DFT results

Within rev-vdW-DF2//r2SCAN+rVV10, the reaction Ru(dmpd)2 → C14H21Ru* + H* (by C-H scission; Ru(dmpd)2 = bis(2,4-dimethylpentadienyl)ruthenium) on bare Mo(110) surface (supercell area of 1.12 nm²) (remark: not checked against measurements) is found to have a ΔE$_{r}$ for forming the adsorbed products from the non-interacting reactants, with the surface annealed of -5.50 eV. Within RPBE//rev-vdW-DF2, the reaction RuCl* → Ru* + Cl* on Ru(0001) (remark: this method puts whole depositions too far uphill) is found to have a ΔE$_{rxn}$ (species adsorbed separately) of 0.21 eV.